Simulation summary

Task: estimate the HSE result for N on Si's site near the interface of SiO2 on Si(001) (1.4 Å into the Si from interface 2, at a site bonded to 4 Si) (remark: one site in one model; this method missed its lab check).
Answer: isotropic Si-29 hyperfine coupling of the atom with the most spin (charge state 0) -253.9 MHz

Q: What does optB88-vdW on rev-vdW-DF2 geometries give for an ordered monolayer of the thiol C11H25NS (R-SH → RS* + ½ H2, R = 11-aminoundecyl) on clean RuAl(110) (molecules packed at 5.32 per nm², 2 to a cell) (remark: not checked against measurements; r2SCAN+rVV10's magnetism here may be an artefact)?
A: The reaction energy per molecule (from the uncoated surface and the gas, negative if favourable) is -3.28 eV.

Q: What does DD-r2SCAN give for magnesium incorporated on the silicon sublattice complexed with gallium incorporated on the silicon sublattice (Mg_{Si}–Ga_{Si}) in 4H-SiC (most stable geometry for each charge state) (remark: not checked against measurements)?
A: The relaxation volume (charge 0) is 11.7 Å³, the slope of the formation energy with tensile biaxial strain in the (001) plane (charge 0) is -354 meV/%, the slope of the formation energy with tensile strain under uniaxial stress along [100] (charge 0, minimum over orientations) is -143 meV/% and the slope of the formation energy with tensile strain under uniaxial stress along [100] (charge 0, maximum over orientations) is -137 meV/%.

Task: estimate the HSE result for germanium incorporated on the silicon sublattice complexed with carbon incorporated on the silicon sublattice (Ge_{Si}–C_{Si}) in α-quartz SiO2 (most stable geometry for each charge state) (remark: not checked against measurements).
Answer: change in formation energy at a hydrostatic volume change of -1.5% (charge 0) -100 meV, change in formation energy at a hydrostatic volume change of +1.5% (charge 0) 105 meV, change in formation energy at -2% biaxial strain in the (001) plane (charge 0) -229 meV, change in formation energy at +2% biaxial strain in the (001) plane (charge 0) 254 meV, change in formation energy at -1% strain under uniaxial stress along [100] in the most favourable orientation (charge 0) -78 meV and change in formation energy at +1% strain under uniaxial stress along [100] in the most favourable orientation (charge 0) 23 meV